Simulation summary

[r²SCAN+U] Tl2AgPu3O12 in R-3m: ΔEf = -1.84 eV atom⁻¹
[DFT (r2SCAN)] Hf₅Co₂ in C2/c: ⟨V_Bader⟩(Hf) = 17.8 Å^3, ⟨V_Bader⟩(Co) = 22.0 Å^3